Calculated properties

r²SCAN on HSE06 geometries gives F on O's site next to In on Hf's site in monoclinic HfO2 (space group P21/c) (charge -1, spin 1/2, on the O site with 3 Hf at a mean 2.08 Å, about C1 symmetry, nucleus: F with 2 Hf at 2.09 to 2.18 Å, 1 In at 2.28 Å and 1 O at 2.37 Å, part of the defect, 2.28 Å from the atom with the most spin) (remark: this charge is never the stable one; in a test radical the isotropic part was over 25% off the all-electron value) an isotropic ¹⁹F hyperfine coupling a of 648 MHz and an axial ¹⁹F hyperfine coupling b (A∥ = a + 2b) of 38.1 MHz.
r²SCAN on HSE06 geometries predicts that a substitutional niobium impurity at the zirconium site adjacent to a substitutional fluorine impurity at the oxygen site in baddeleyite (ZrO₂) (charge 0, spin 1, on the O site with 3 Zr at a mean 2.09 Å, about C1 symmetry, nucleus: F with 2 Zr at 2.15 to 2.26 Å and 1 Nb at 2.22 Å, part of the defect, 2.22 Å from the atom with the most spin) (remark: in a test radical the isotropic part was over 25% off the all-electron value) has an isotropic ¹⁹F hyperfine coupling a of 15.3 MHz and an axial ¹⁹F hyperfine coupling b (A∥ = a + 2b) of 9.98 MHz.